First-principles data

intermetallic Mg3La4Y [P4/mmm], lutetium substitutional on yttrium, sublattice concentration 1/4 by r²SCAN+D3(BJ)-ATM -> substitution energy 0.06 eV
scandium manganese germanide (Sc2Mn3Ge) [P63/mmc], (10-10)-oriented surface, 8.5 Å thick by PBEsol -> mean distance to the nearest neighbour 2.426 Å, distance between the film's outermost nuclei 7.201 Å, shortest distance between two atoms 2.013 Å